{"compound": "Be4ZnSe5", "space_group": "I-4m2", "method": "SCAN0", "calculated Eg (direct) [eV]": 4.480}
{"compound": "PbMgSn3Se2Te3", "space_group": "Amm2", "system": "+0.5% (001) biaxial strain", "method": "HSE06", "calculated Eg (direct) [eV]": 0.631}
{"compound": "Sn3ZrSSe7", "space_group": "Cm", "method": "r²SCAN+rVV10", "calculated Eg (direct) [eV]": 0.700}
{"compound": "CoRh3Bi4S4", "space_group": "R3", "method": "GW (G0W0@r²SCAN)", "calculated Eg (direct) [eV]": 1.276}
{"compound": "BeTl2TiTe4", "space_group": "Fmm2", "method": "HSE06", "calculated Eg (direct) [eV]": 0.770}
{"compound": "YScGaN3", "space_group": "Imm2", "system": "at 10 GPa", "method": "HSE06", "calculated Eg (direct) [eV]": 2.702}
{"compound": "CsGeBiI6", "space_group": "P312", "method": "HSE06", "calculated Eg (direct) [eV]": 3.186}
{"compound": "Ba2Ag2Bi2Se3S3", "space_group": "Pm", "method": "HSE06", "calculated Eg (direct) [eV]": 1.768}
{"compound": "Mg2Hg3S5", "space_group": "I-4m2", "method": "AM05", "calculated Eg (direct) [eV]": 0.686}
{"compound": "In3Al2PSb4", "space_group": "C2", "system": "+3% equibiaxial strain in (001), other strain components zero", "method": "evGW@r²SCAN", "calculated Eg (direct) [eV]": 0.720}
{"compound": "Hg2Cd4S3Se3", "space_group": "P3m1", "method": "B3LYP", "calculated Eg (direct) [eV]": 1.238}
{"compound": "HfTi3O8", "space_group": "Cm", "system": "-1% biaxial strain in the (100) plane", "method": "PBE0", "calculated Eg (direct) [eV]": 4.845}
{"compound": "kesterite Ag2ZnSiS4", "system": "-3% (001) biaxial strain", "method": "TASK", "calculated Eg (direct) [eV]": 3.227, "measured": "unstrained Ag2ZnSiS4 (monoclinic, Pc): band gap = 3.28 eV (direct)"}
{"compound": "Mg2PbZn2Te5", "space_group": "I-4m2", "system": "with the lattice vectors of Mg2CdZn2Te5", "method": "MN15", "calculated Eg (direct) [eV]": 3.067}
{"compound": "Pb4H6Cl10Si4", "space_group": "P-1", "method": "HISS", "calculated Eg (direct) [eV]": 3.298}
{"compound": "Cs2RbTl3I6", "space_group": "C2/m", "system": "-1.2% (001) biaxial strain", "method": "optB88-vdW", "calculated Eg (direct) [eV]": 3.081}